According to PET-OMat-S (machine-learned potential), TiCo₈ (I4/mmm) has a volume of 11 Å3/atom.
According to DFT-r2SCAN, Cr₅NiSe₈ (P2/m) has a total magnetic moment per atom of 1.3 Bohr magnetons per atom.
According to PET-OMat-S (machine-learned potential), Rh8Co (I4/mmm) (remark: without LO-TO splitting) has an ω_max(Γ) of 222 cm⁻¹.
At the PBEsol+DMFT level, CoAg (P3m1) (using the CoCu cell parameters) shows a max. long-lived d moment (PM state) of 0.582 μ_B, a largest instantaneous d-shell magnetic moment of 1.521 μ_B and a quasi-particle mass in units of the bare band mass of 1.832.
According to PET-OMat-S (machine-learned potential), AlBN2 (P3m1) (-0.75% biaxial strain in the (0001) plane) has a volume of 8 Å3/atom.
At the HSE06+D3(BJ) level, ZrTeHI (R3m) shows an electron band mass of 0.52 m_e.
At the DFT-r2SCAN level, Cd₃SnPb₂As₃Sb₃ (Cm) shows a θ_D from the mean sound velocity of 170.3 K.
At the DFT-r2SCAN level, GaB₅N₃P₃ (Cm) shows an electronic density of states near the Fermi level (within about 0.4 eV) of 0.133 states/eV per atom.
According to DFT (LDA), C₆H₆N₄O₂ (P1̄) (at a pressure of 6 GPa) has an electron band mass of 2.03 m_e.
At the evGW0@r²SCAN level, C₁₈H₁₄O₂Se₂ (P1̄) (biaxial ε_∥ = +1.5%, (010) plane) shows a calculated bandgap of 2.2 eV.
According to DFT-r2SCAN, ScCdIn₂ (P4/mmm) has an electronic density of states near the Fermi level (within about 0.2 eV) of 0.336 states/eV per atom and an average band velocity magnitude at E_F of 7.941 10⁵ m/s.
At the DFT (LDA) level, CuBSSe (Cc) (remark: doubtful: it includes the strain energy of another functional's geometry) shows a formation energy of -0.3 eV/atom.
According to HSE06+D3, C₄Cl₃CoO₄Si (R3) (at a pressure of 1.5 GPa) has an electron band mass of 4.43 m_e.
At the PET-MAD-S 1.6 (machine-learned potential) level, CaZnBiSb (I4/mmm) (biaxial ε_∥ = -0.5%, (100) plane) shows a volume of 27 Å3/atom.
According to PET-OMat-S (machine-learned potential), YBiO₄ (I4₁/amd) (biaxial ε_∥ = -0.8%, (001) plane) has a volume of 16 Å3/atom.
At the DFT-PBEsol level, SrFe₂O₆ (P6₃/mcm) (remark: not the ground state) shows a volume of 12 Å3/atom.